Calculated properties

crystal & system & theory & zero-point energy [eV] \\
\hline
gaseous Ti(OiPr)3 & name: triisopropoxotitanium & ωB97X-D3(BJ) & 8.046 \\
gaseous Y(EtCp)3⁺ & doublet, cation of: tris(ethylcyclopentadienyl)yttrium & ωB97X-D3(BJ) & 11.560 \\